First-principles data

CdHg3Zn4S8 [P3m1] by r²SCAN+rVV10 => hole mass (harmonic mean over directions) 0.391 m_e
orthorhombic SnGe3S4 [Pmmm], at 0.5 GPa by SevenNet-l3i5 (machine-learned potential) => volume 21.3 Å³ per atom
rhombohedral ZnHfO3 [R3c] by DFT-PBEsol (remark: without LO-TO splitting) => highest zone-center phonon frequency 757 cm⁻¹
tetragonal Cu2ZnTiS4 [I-4] by HSE12s => calculated smallest direct gap 2.474 eV, shear modulus (Hill average) 24.08 GPa, Young's modulus (Hill average) 65.04 GPa, elastic constant C11 93.80 GPa, elastic constant C12 59.77 GPa, elastic constant C13 62.77 GPa